anatase TiO2 co-doped with 1 B substituting for Ti and 1 interstitial H per 16 formula units, lowest-energy arrangement identified, zero stress, space group P1, ideal anatase setting with a ≤ b, monodomain, clamped (constant-strain) response at 0 K; LDA (remark: the same calculation in r2SCAN+rVV10 missed its lab check); orientationally averaged static dielectric constant 40.0; static relative permittivity along the a axis 48.9; b-axis static dielectric constant 46.3; static permittivity ε_c 24.8
gallium vacancy near the interface of HfO2 with the (0001) surface of GaN, depth 6.1 Å in GaN, interface 1 = Ga-polar (0001) GaN meeting HfO2, 4 N nearest neighbours; HSE06 (remark: one site in one model; not converged with the cell's size; an unsure charge correction; this method missed its lab check); energy of the -1/-2 transition level relative to the valence-band edge of GaN 1.53 eV; trap level (-1/-2) below E_C of GaN 1.68 eV; ε(-1/-2) − E_VBM, a-HfO2 2.64 eV; thermodynamic transition level (-1/-2), energy below the conduction band minimum of amorphous HfO2 2.91 eV; energy of the -2/-3 transition level relative to the valence-band edge of GaN 1.65 eV; trap level (-2/-3) below E_C of GaN 1.56 eV
•As≡Ga2Al dangling bond with an added Cl, near the Al2O3/GaAs(001) interface with As termination, 1.0 Å deep in GaAs, measured from interface 2, its As-terminated (001) bottom face adjoining Al2O3; HISS (remark: one site in one model; the site was built around H, so may be tight; a lower structure may be missing; the passivant also bonds to other atoms; not checked against measurements); binding energy relative to an isolated Cl atom (positive if bound) with the Fermi level at the valence band maximum of GaAs 0.88 eV; chlorine binding energy referenced to the isolated atom (Fermi energy at the center of the GaAs bandgap, positive if favorable) 1.69 eV; E_bind(Cl) (isolated-atom reference, exothermic positive, E_F = E_CBM of GaAs) 1.78 eV
hydroxylated anatase TiO2(001), with 4.7 terminal OH per nm², band of the O-H stretch of hydrogen-bonded OH bonded to Ti (the lower in wavenumber of 2 such; 2 modes per cell), 1.3 nm² cell; rev-vdW-DF2 (remark: the real surface's full reconstruction is left out); avg. bond length (stretching bonds) 1.016 Å
bare Si0.75Ge0.25(001)-2×1 surface, epitaxially strained to silicon (−1.0%), reaction Ga (adatom) + Si (top layer) → Ga (top layer) + Si (adatom) (an adatom's exchange into the top layer), A = 2.36 nm² per surface cell; r2SCAN+rVV10 (remark: not checked against measurements; a bare dimer is flat rather than buckled in some state; one random arrangement of the alloy); reaction energy (ΔE_rxn) 0.56 eV
formation of cyclo[CH(Si)CHCHCHCH]* and I* from cyclo[CH(SiI)CHCHCHCH]* on the CoSi2(110) facet with Co/Si termination; harmonic transition-state theory on r2SCAN+rVV10//rev-vdW-DF2 (remark: the same calculation in rev-vdW-DF2 missed its lab check on barriers); log₁₀ of the forward rate constant k_f (s⁻¹) at 200 °C 11.2; log₁₀ of the forward rate constant k_f (s⁻¹) at 300 °C 11.8; log₁₀ of the forward rate constant k_f (s⁻¹) at 400 °C 12.2; log10(k_rev/s⁻¹) at 300 °C, per site at unit coverages 6.7
OH-terminated monoclinic HfO2(001) (7.6 bridging OH nm⁻²), band of the O-H stretch of hydrogen-bonded OH bonded to two Hf (the higher in wavenumber of 2 such; one mode per cell) at the reacting site after the step O-H* + (O)2HfCl2* → (O)3HfCl* + HCl (earlier: HfCl4 binds at O-H and loses Cl as HCl, then the grafted group loses Cl as HCl to another O-H; one surface proton had also moved), in-plane cell area of 1.1 nm²; PBEsol (remark: the product may have lower forms); avg. bond length (stretching bonds) 1.002 Å
cubic Y2O3 (space group Ia-3), Zr on Y's site next to Zr on Y's site, charge -1, spin 1/2, on the Y site with 6 O at a mean 2.28 Å and the Y site with 6 O at a mean 2.28 Å, about C1 symmetry, nucleus: Y with 6 O at 2.25 to 2.36 Å, 3.76 Å from the atom with the most spin; DD-PBE0 on HSE06 geometries (remark: hardly checked against measurements for such a metal; the isotropic part lacks core polarization); ⁸⁹Y isotropic hyperfine coupling constant -2.69 MHz; anisotropic ⁸⁹Y hyperfine parameter b (A∥ = a + 2b) -1.39 MHz
SiH3CH3(ads) → SiH2CH3(ads) + H(ads) on Si-terminated NbSi2(10-12), CH3O-precovered at 7.8 nm⁻², in-plane cell area 1.53 nm²; rev-vdW-DF2 (remark: not checked against measurements; the surface itself rearranges; an adsorbed state may be short-lived); Δ_rE for separately adsorbed species 0.44 eV
zinc-blende InP (space group F-43m), S on P's site next to a vacancy of In, charge 0, spin 1, about Cs symmetry, nucleus: In with 4 P at 2.55 to 2.57 Å, 2.55 Å from the atom with the most spin, mean of 2 alike; DD-PBE0 on HSE06 geometries (remark: the ground state is unsure); Voronoi atomic spin population ρ 0.007 electrons
second intermediate in the aqueous cleavage of the Si-N bond of SiF3-NHSiH3 (a cluster model of silicon nitride) by water, 2 further explicit waters, in pure water, associative path; at this point: adduct; ωB97M-V/SMD//B3LYP-D4; Si–N(leaving group) Wiberg bond index 0.70; IAO charge on the central Si atom 1.94 e; leaving-nitrogen IAO charge -1.20 e
SiC (space group F-43m), pulled along [100] under a steady isostatic pressure of 8 GPa, otherwise free to deform, stress and strain zeroed after pressurization; r2SCAN; transverse strain ε_⊥ orthogonal to [010] and the load under an applied tensile strain of 1% -0.3 %; transverse strain ε_⊥ orthogonal to [010] and the load under an applied tensile strain of 2.5% -0.6 %; transverse strain ε_⊥ orthogonal to [010] and the load under an applied tensile strain of 5% -1.2 %; transverse strain ε_⊥ orthogonal to [010] and the load under an applied tensile strain of 7.5% -1.6 %; transverse strain ε_⊥ orthogonal to [010] and the load under an applied tensile strain of 10% -2.0 %; transverse strain ε_⊥ orthogonal to [010] and the load under an applied tensile strain of 12.5% -2.3 %